Computed values

| Crystal | Space group | System | Method | Remark | Result |
|---|---|---|---|---|---|
| cleavage of the SeF₂–O bond in gas-phase SeOF₂ | - | - | r²SCAN-D4//ωB97X-D3(BJ) | not checked against measurements | dissociation energy at 0 K 4.76 eV |
| wurtzite GaN co-doped with Be (25% of cation sites) and Sn (25% of cation sites) | - | no applied stress, one SQS realization with cell contents Ga₂₄Be₁₂Sn₁₂N₄₈ | DFT-HSE06 | not checked against measurements | ε_⊥(0) relative to c at fixed strain 11.09; ε_33^S (static) 12.32 |
| a-Si₃N₄ surface bearing 4.3 NH₂ groups and 4.3 NH groups per nm² | - | reaction N-H* + Ru(EtCp)(dmpd) → N-Ru(dmpd)* + EtCpH (Ru(EtCp)(dmpd) = (2,4-dimethylpentadienyl)(ethylcyclopentadienyl)ruthenium) at a full inhibitor layer of acetic acid (bound by AcOH + NH2* → C2H3O2* + NH3; 4.3 per nm²), surface cell area 1.16 nm², p = 10 Pa | transition-state theory on optB88-vdW//r²SCAN+rVV10 | not checked against measurements; a spectator ligand has slipped on or left its metal; its edge-sharing tetrahedra may be unusually reactive; one patch of a glass that a learned potential made; the slab has a lower form; with estimated vibrations | log10 of net reaction events per site per second at 150 °C, disregarding competing reactions -28.1; log10 of net reaction events per site per second at 250 °C, disregarding competing reactions -23.2; log10 of net reaction events per site per second at 350 °C, disregarding competing reactions -19.9 |
| HCl on the TiN(111) surface passivated by a complete layer of NH where the next N layer would be | - | coverage 1.08 per nm², reacted: split into Cl (unbound) and H (on N), 1 Cl-H bond opened | vdW-DF2 | not checked against measurements; an idealized termination; other products may be lower | adsorption energy of the reacted state relative to the gas-phase molecule (negative if exothermic) -0.46 eV |
| the reaction SiFI* → SiF* + I* on Si-terminated IrSi(011) (axes b < a < c) | - | - | RPBE//rev-vdW-DF2 | the saddle has no imaginary mode on a rigid slab | intrinsic activation energy of the surface step, from the adsorbed reactant 0.46 eV |
| amorphous SiO2 with 4.1 Si-CH3 per nm² | - | O atom (bonded to C and Al, and to Si of the surface) of intact adsorbed AlMe2(OiPr), coverage 0.69 per nm² | HSE06 ΔSCF on r²SCAN+rVV10 geometries | its lab check passed, but had no case like this; one small patch, and a learned potential made the glass | O 1s core-electron binding energy (CEBE) from the adsorbate-free substrate's vacuum level on a scale anchored to one measured line 537.93 eV; E_B(O 1s) − E_B(substrate O 1s) 0.65 eV |
| amorphous TiO₂ with 4.1 OH/nm² | - | reaction O-[C6H11]* + Ru(EtCp)2 → O-Ru(EtCp)* + [C6H11]EtCp (Ru(EtCp)2 = bis(ethylcyclopentadienyl)ruthenium) at a full inhibitor layer of 3-hexyne (bound by hexyne + H* → C6H11*; 2.7 per nm²), 1.46 nm² supercell | HSE06-D3(BJ)//r²SCAN+rVV10 | not checked against measurements; one patch of a glass that a learned potential made; the separated products may be too high | reaction energy from the separated reactants to the separated products 2.00 eV |
| step in which adsorbed AlH(CH₃)₂F and adsorbed TiF₃ react to give adsorbed Al(CH₃)₂F and adsorbed TiHF₃ on Al-terminated Al₃Ti(110) | - | - | harmonic transition-state theory on optB88-vdW//rev-vdW-DF2 | the same calculation in rev-vdW-DF2 missed its lab check on barriers | log10 of the forward reaction rate per site in s⁻¹ at unit coverages and 200 °C 9.9; log10 of the forward reaction rate per site in s⁻¹ at unit coverages and 300 °C 10.4; log10 of the forward reaction rate per site in s⁻¹ at unit coverages and 400 °C 10.7; log10(k_rev/s⁻¹) at 300 °C, per site at unit coverages 7.6 |
| gas-phase reaction TaEt5 → TaEt4 + Et | - | - | r²SCAN-D4//PBE0-D3(BJ) | - | DH_298 (bond dissociation enthalpy) 206.0 kJ mol⁻¹ |
| a-MoO₃ surface (4.1 OH nm⁻²) representing the native oxide of molybdenum | - | HfCl4 adsorbed on a full inhibitor layer of aniline (bound by aniline + OH* → C6H6N* + H2O; 2.7 per nm²), less one molecule per cell,, 1.46 nm² supercell | transition-state theory on HSE06-D3(BJ)//r²SCAN+rVV10 | not checked against measurements; one patch of a glass that a learned potential made; with estimated vibrations | Arrhenius activation energy E_a,des for desorption of the intact molecule, T = 250 °C 1.17 eV; log10 of the rate constant for non-dissociative desorption in s⁻¹ at 150 °C 3.8; log10 of the rate constant for non-dissociative desorption in s⁻¹ at 250 °C 6.5; log10 of the rate constant for non-dissociative desorption in s⁻¹ at 350 °C 8.3 |
| TiBr₄ on the bare NiAl(110) surface | - | molecular adsorption, coverage 1.08 nm⁻² | vdW-DF2 | - | length of the shortest adsorbate-to-surface Ti-Ni bond 2.36 Å |
| a-InGaZnO (In:Ga:Zn = 3:1:2) | - | O atom (bonded to 1 In, 2 Ga and 1 Zn at 1.88 to 2.35 Å), quenched sample no. 4, free of defects | r²SCAN with semicore states | such values missed their lab check; a learned potential made the glass | ¹⁷O quadrupole coupling constant (C_Q) 2.48 MHz |
| Nb | Im3̄m, #229 | O bound to a monovacancy, vacancies in thermal equilibrium, O₂ partial pressure of 1 bar, neglecting compound formation | DFT-r2SCAN | not checked against measurements; beyond the dilute limit, so only a formal value | log10 of the oxygen solubility (atoms per host atom) at 100 °C 26.2; log10 of the oxygen solubility (atoms per host atom) at 400 °C 12.8; log10 of the oxygen solubility (atoms per host atom) at 800 °C 6.7 |
| boron-doped HfO₂ in the polar Pca2_1 phase, B on 6.25% of cation sites with compensating V_O on 1.56% of O sites | - | zero stress, one Hf₃₀B₂O₆₃ SQS supercell, coherent switching path through the t-phase | DFT-PBEsol | not checked against measurements; the tetragonal structure is distorted | polarization switching barrier 78.0 meV per formula unit; energy offset of the reversed-polarization state from the starting state, without dopant migration 15.4 meV per formula unit; spontaneous polarization P_s (half the switched charge along c) 48.5 μC cm⁻² |
| rutile TiO2 with 1 Sb for Ti and 1 N for O in 8 formula units | - | lowest arrangement found, stress-free, space group Imm2, the ideal rutile cell's axes a ≤ b | r²SCAN+rVV10 | this method missed its lab check; functionals disagree on how polar it is; undoped rutile TiO2 comes out much too soft | ω_soft (E ∥ a) 95 1/cm; soft phonon frequency for polarization along b 95 1/cm; c-axis soft-mode frequency 91 1/cm; a-axis soft-mode contribution normalized to the a-axis ionic dielectric constant 0.32; soft-mode share of the b-axis lattice permittivity 0.32; ratio of the soft-mode dielectric strength to the ionic permittivity along c 0.56 |
| gaseous Co2(CO)8 in the saturated vapor over solid Co2(CO)8 | - | crystalline molecular solid, P21/m symmetry, primitive-cell Z = 4 | rev-vdW-DF2 | this method missed its lab check on differences between like compounds; melting and decomposition are ignored; this method overstates metal-organics' vapor pressures, on average over tenfold; this functional's sublimation energies depend on the pseudopotentials | y_i at T_sat(1 Torr) 1 |